## orthorhombic LiCeSn₂ in Cmcm, No. 63
r²SCAN results
volume scaling exponent of the magnetic moment: 0.39
bulk modulus of elasticity: 51.2 GPa